Computed values

Q: What does r2SCAN+rVV10 give for AuBaSb in I41md?
A: The DOS(EF) (with SOC) is 0.04 per eV per atom.